Computed values

HSE06 hybrid DFT run on Ca4In3 in R-3 finished: DOS near EF (about ±0.4 eV) = 0.397 states/eV per atom
r2SCAN+SOC run on trigonal GePt₂ in P31m finished: DOS near EF (about ±0.4 eV) = 0.218 states/eV per atom
r2SCAN meta-GGA run on V5Ga2Si in Fmmm finished: DOS near EF (about ±0.4 eV) = 0.554 states/eV per atom
WC run on SrLaAg10 in Pmmm, Au substituting for Ag (site 2 of 5), 1 in 20 finished: DOS near EF (about ±0.4 eV) = 0.493 states/eV per atom
DFT-LDA run on monoclinic IrMgZn in C2/m finished: DOS near EF (about ±0.4 eV) = 0.537 states/eV per atom
r2SCAN meta-GGA run on trigonal Cu₂Sb₂SnSr in P-3m1, tellurium substituting for antimony (Te_Sb), 1 in every 8 substituted finished: DOS near EF (about ±0.4 eV) = 0.207 states/eV per atom
DFT (PBEsol) run on tetragonal CoGe₂Si₂W in P4/mmm finished: DOS near EF (about ±0.4 eV) = 0.373 states/eV per atom, G_Hill = 102.5 GPa, E_Hill = 259.4 GPa, elastic constant C11 = 323.8 GPa, elastic constant C12 = 126.9 GPa, elastic constant C13 = 103.0 GPa
r2SCAN+SOC run on tetragonal C₂SiTa in P-4m2 finished: DOS near EF (about ±0.4 eV) = 0.254 states/eV per atom